Calculated properties

According to rigid-ion Morse (force field), manganese metagermanate ilmenite (uniaxial [0001] strain of -2.4%) has an energy relative to the unstrained cell of 4.514 meV/atom and a uniaxial stress, positive in tension of -5.745 GPa.
According to PBEsol, ZrTiN2 (R-3m) (+0.8% biaxial strain in the (0001) plane) has a volume of 10.7 Å³ per atom.